DFT results

compound & symmetry & functional & total magnetic moment per atom [Bohr magnetons per atom] \\
\hline
Li₄Zn₃O₅ & I4̄m2 & DFT-PBE & 0.00 \\